PBEsol gives Bi1 Li3 O4 (I-42m) (remark: without LO-TO splitting) a highest-frequency Γ mode without LO–TO splitting of 599 cm^-1.
HSE12 predicts that Al1 Fe14 Si1 (Cmmm) has a density of electronic states g(E) within roughly 0.4 eV on either side of the Fermi level of 0.277 states/eV per atom, a spin polarization near the Fermi level of -34.54 % and a max. atomic spin moment m_s of 3.016 μ_B.
optB88-vdW gives As4 Cd1 Ge2 Mg1 (P1) (remark: doubtful: it includes the strain energy of another functional's geometry) a ΔH_f of -0.16 eV atom⁻¹.
HSE06 predicts that ordered Sb₂Se₀.₅S₀.₅ (P-3m1) has a calculated VBM–CBM gap of 0.00 eV.